DFT results

Sc5Al3N8 (Pmmm) by r2SCAN0 → theoretical smallest valence-to-conduction band gap at the same k-point 2.499 eV
Hf-Au-Cu compound HfAuCu4 (No. 216), +2% biaxial strain parallel to (001) by HSE06 (remark: without LO-TO splitting) → maximum zone-center phonon frequency (no LO-TO splitting) 312 cm-1
titanium platinum selenide TiPt2Se6 (No. 164) by GFN1-xTB (tight binding) (remark: doubtful: it relaxed to a cell whose proportions differ from the given one's by over 8%; without LO-TO splitting) → maximum zone-center phonon frequency (no LO-TO splitting) 237 cm-1
Al-Co-Cu-Ni compound AlCoCuNi (No. 47) by PBEsol (remark: without LO-TO splitting) → maximum zone-center phonon frequency (no LO-TO splitting) 356 cm-1